Computed values

Crystal	Case	Functional	Remark	Energy of the transition state relative to the gas-phase reactant [eV]
elementary step RhCl(PF₃)₂* → RhCl(PF₃)* + PF₃* over Rh(111) in the presence of 6.4 preadsorbed CH₃ species per nm²	1.57 nm² cell	optB88-vdW//rev-vdW-DF2	the same calculation in rev-vdW-DF2 missed its lab check on clean surfaces' barriers; the barrier may be too high, as the path starts above the reactants' lowest state; any barrier to entering the layer is left out	-2.23